compound	space group	method	absorptive part ε2 of the interband dielectric function averaged from 800 to 2500 nm
niobium nickel arsenide (NbNiAs2)	Pnma	r2SCAN	37
Nb2CrMn3 intermetallic	R-3m	r2SCAN	42
TiTaB4	P6/mmm	r2SCAN	24
hafnium titanium selenide (HfTi2Se)	Cmcm	r2SCAN	40
Mg3CuAu4 intermetallic	P4/mmm	r2SCAN	34
Cu3Au2 intermetallic	Immm	r2SCAN	24
SrIr6SiSb3	P-6m2	r2SCAN	24
Ti4InGeC2	P-6m2	r2SCAN	30
yttrium platinum germanide (Y2PtGe)	P21/m	r2SCAN	27
niobium iridium selenide (Nb2IrSe6)	C2/m	r2SCAN+rVV10	4.6
HfZr2Ir2In3 intermetallic	Amm2	r2SCAN	42
Ni2Pd	I4/mmm	r2SCAN	47
LaCu2SbAs	P4/nmm	r2SCAN	20
La2Ni3AlGe4	P-4m2	r2SCAN	23
V2WFe	P4/mmm	r2SCAN	39
neodymium rhenium silicide (Nd2Re3Si5)	P4/mnc	r2SCAN	26
erbium iridium boride (ErIr3B2)	P6/mmm	r2SCAN	31
ScPtP	P21/m	r2SCAN	17
Ta6Al7	R-3m	r2SCAN	37
Mn2RhPt intermetallic	P4/mmm	r2SCAN	27
SrTi2Pt2 intermetallic	I4/mmm	r2SCAN	27
GdPdSn	Pnma	r2SCAN	22
VMoIr2 intermetallic	P4/mmm	r2SCAN	29
As2PtSe3Y6	C2/m	r2SCAN	18
ScHfSi2	Amm2	r2SCAN	25
Ni2PtCu intermetallic	Cmmm	r2SCAN	43
Zr2PdCu	P4/mmm	r2SCAN	46
Ag2Au9Al4 intermetallic	P-3m1	r2SCAN	49
titanium niobium indium nitride (Ti3NbIn2N2)	P3m1	r2SCAN	29
Zr3Cu2Ga4 intermetallic	C2/m	r2SCAN	29
TiVMnN	I4mm	r2SCAN	26
samarium ruthenium boride (SmRu4B4)	I41/acd	r2SCAN	30